DFT results

We ran RPBE on F diffusion along the Σ11 (113)[1-10] symmetric tilt grain boundary in fcc Ir (remark: the same calculation in r2SCAN missed its lab check) and found that its energy of the substitutional F above the most stable state of F there is 0.00 eV, its energy of the pair of substitutional F and a vacancy on Ir sites above the most stable state of F there is 0.45 eV and its energy of the interstitial F above the most stable state of F there is 2.24 eV.

We ran DFT-PBEsol on diffusive transport of fluorine in the bulk of tungsten (remark: the same calculation in r2SCAN missed its lab check) and found that its energy of the substitutional F above the most stable state of F there is 0.00 eV and its energy of the interstitial F above the most stable state of F there is 0.68 eV.

We ran DFT-PBEsol on F diffusion along the Σ13 (31-40)[0001] symmetric tilt grain boundary in hcp Ru (remark: the same calculation in r2SCAN missed its lab check) and found that its energy of the substitutional F above the most stable state of F there is 0.00 eV, its energy of the pair of substitutional F and a vacancy on Ru sites above the most stable state of F there is 1.05 eV and its energy of the interstitial F above the most stable state of F there is 0.15 eV.